| Crystal | Space group | System | Functional | Remark | Result |
|---|---|---|---|---|---|
| Hf₂N | P4₂/mnm | -1.2% (110) biaxial strain | PET-OMat-S (machine-learned potential) | - | average volume per atom 15.3 Å3/atom |
| ordered Mg₀.₇₅Zn₀.₂₅O | P4/mmm | - | PBE+D3 | doubtful: it includes the strain energy of another functional's geometry | energy difference ΔE with respect to the P3m1 phase -67.52 meV/atom |